Computed values

1. RbGdTe<sub>4</sub> in #125, (100) face, film thickness 10.1 Å: HSEsol valence band maximum below the vacuum level 5.00 eV
2. Sr<sub>3</sub>PbTe<sub>4</sub> in #123, (110) face, film thickness 16.4 Å: r2SCAN valence band maximum below the vacuum level 4.73 eV